Computed values

hybrid DFT (HSE06) predicts that a complex of a Ge-for-Si substitution and an O interstitial defect in β-Si₃N₄ (charge -1, spin 1/2, about C1 symmetry, nucleus: N with 3 Si at 1.73 to 1.75 Å, 4.88 Å from the atom with the most spin) (remark: this charge is never the stable one) has a ¹⁴N HFC principal value Aii (lowest in magnitude) of 0.66 MHz, a ¹⁴N principal hyperfine coupling constant (middle by magnitude) of 0.68 MHz, a ¹⁴N hyperfine A-tensor eigenvalue with the largest absolute value of 2.04 MHz and a core spin-polarisation contribution to the ¹⁴N Fermi contact term of -0.36 MHz.